| Formula | Case | Theory | Remark | Result |
|---|---|---|---|---|
| protonolysis reaction SnClF(g) + HF(g) → SnF2(g) + HCl(g) | - | PBE0-D3(BJ)//ωB97X-D3(BJ) | - | ΔH_r(T = 298 K) 23.7 kJ/mol |
| reaction Rh(cod)(Cp)* → Rh(cyclo[CCHCHCHCH])(cod)* + H* on Rh(111) precovered with 7.6 O per nm² | 1.57 nm² cell, cod: 1,5-cyclooctadiene | harmonic transition-state theory on RPBE//rev-vdW-DF2 | the layer rearranges into a higher form than its reference, and a lower one may exist; the layer has a lower arrangement that the search missed; the search may have missed a lower arrangement of the layer; may be too fast, as any rise to the separated fragments isn't counted; the reactant is unbound in this method, so this means little | base-10 logarithm of the forward reaction rate constant in s⁻¹ at 200 °C 5.5; base-10 logarithm of the forward reaction rate constant in s⁻¹ at 300 °C 6.9; base-10 logarithm of the forward reaction rate constant in s⁻¹ at 400 °C 7.8 |